Calculations on RhAs2O6 [No. 12] with r2SCAN meta-GGA yield a largest atomic moment of 0.71 μB, a magnetisation of 0.00 T and a lead of parallel spins over the best other order of -8 meV per magnetic atom.
With r2SCAN meta-GGA, we obtain for KAg2F6 [No. 83] a density of 4.05 g/cm³, an energy above competing phases of 23 meV/atom, a cohesive energy of 3.02 eV/atom and a states at Fermi level of 0.12 per eV per atom.
Calculations on CsCu2I3 [No. 63] with r2SCAN+rVV10 yield a density of 5.19 g/cm³, an energy above competing phases of 4 meV/atom and a cohesive energy of 2.96 eV/atom. In experiments on it, the density is 5.01 g/cm³ (single crystal).
Calculations on monoclinic HfO2 [No. 14] (spin-paired calculation) with r2SCAN+U yield an energy of formation of -3.9 eV per atom. In experiments on HfO2 (monoclinic, P21/c), the formation enthalpy is -1144.7 kJ/mol (298 K).
Calculations on NaTiSe2 [No. 166] with r2SCAN+rVV10 (remark: the magnetic order is undecided) yield a largest atomic moment of 0.84 μB, a magnetisation of 0.00 T, a size of the spin polarisation at Fermi level of 0.0 % and a lead of parallel spins over the best other order of -1 meV per magnetic atom.
Calculations on LiCrVO4 [No. 74] with r2SCAN+U yield a volume of 10 Å³ per atom.
Calculations on LiNi2AlO6 [No. 12] with r2SCAN meta-GGA yield a net moment of 0.0 μB per atom.
Calculations on Li8UP [No. 63] with r2SCAN meta-GGA yield an energy of formation of -0.2 eV per atom.
With r2SCAN meta-GGA, we obtain for TaNb3O6 [No. 148] a calculated band gap of 0.6 eV.
With vdW-DF-cx, we obtain for Bi2Ge2PoTe4 [No. 156] an energy of formation of -0.1 eV per atom.
Calculations on PtS [No. 131] with HSEsol yield a calculated band gap of 1.6 eV. In experiments on it, the optical gap is 0.8 eV (298 K).
With r2SCAN meta-GGA, we obtain for YCrO2S [No. 74] a density of 4.93 g/cm³, an energy above competing phases of 218 meV/atom and a cohesive energy of 5.78 eV/atom.